Simulation summary

| crystal | space group | system | method | remark | net magnetization [Bohr magnetons per atom] |
|---|---|---|---|---|---|
| NbRuSr2O6 | I4/m, tetragonal | +1.6% biaxial strain in the (001) plane | r2SCAN meta-GGA | - | 0.10 |
| CoSi2 (cobalt disilicide) | P6/mmm, hexagonal | - | DFT (PBE) | doubtful | 0.03 |